DFT results

compound; symmetry; system; functional; result
Ag; -; substitutional Au dopant, 1 out of 27; r²SCAN; "lattice constant a 4.106 Å; mean distance from the doped site to its 12 nearest neighbours 2.907 Å; change in volume per atom 0.061 %"
Ga2Pt2TaSc; Pmc2_1, #26; -; r²SCAN; "lattice constant a 4.066 Å; lattice constant b 7.646 Å; lattice constant c 6.331 Å"